Simulation summary

- PbI2 (Cmce): LDA calculated band-gap energy 2.05 eV [experiment: PbI2 (hexagonal, P-3m1): band gap 2.3 eV (300 K, direct)]
- Li3Al2GaO6 (C2/m), (0 1 0) surface, 8.5 Å thick layer: HSE06@PBE calculated band-gap energy 5.12 eV